At the DD-PBE0 on HSE06 geometries level, C on Al's site next to Zn on Al's site in alpha-Al2O3 (R-3c) (charge +1, spin 1/2, about C1 symmetry, nucleus: Zn with 5 O at 1.93 to 2.14 Å, part of the defect, 1.94 Å from the atom with the most spin) shows a CQ(⁶⁷Zn) of 18.5 MHz and a site spin magnetisation (Voronoi-cell integration) of 0.012 electrons.